According to r2SCAN+rVV10, Ni_5/CoSi2(111) (bare, Si-Co-Si-terminated) (lowest form found, unreacted with the surface) (remark: this method missed its lab check; a larger cell may hold a lower, longer shape; rests on an intact structure that is metastable against reacting with the surface; the flat form isn't level) has a binding energy per atom against isolated adatoms (positive if bound) of -0.78 eV, an energy to detach one atom as an isolated adatom of -2.00 eV, an energy per atom relative to the bulk metal of -0.12 eV, a binding energy per atom against free atoms (positive if bound) of 4.97 eV and an energy to split into adsorbed clusters of 3 and 2 atoms of -0.31 eV.

According to r2SCAN ΔSCF on r2SCAN+rVV10 geometries, a Zr atom (in C7H11NZr; bonded to N and 5 C, and to 3 O of the surface) of the adsorbed product of the step O-H* + O-Zr(C5H5)(NMe2)2* → (O)2Zr(C5H5)(NMe2)* + HNMe2 (earlier: ZrCp(NMe2)3 binds at O-H and loses NMe2 as HNMe2) on hydroxylated hexagonal La2O3(0001) with a surface OH concentration of 10.0 × 10¹⁴ cm⁻² (coverage 0.83 per nm²) (remark: not checked against measurements; one of several forms of this termination; the surface is metastable, as it has a lower form; the product may have lower forms; less sure for a transition metal in a compound) has an initial-state part of the Zr 3d5/2 shift (relative to Zr bonded to 3 N and 5 C in gaseous ZrCp(NMe2)3) of -0.65 eV.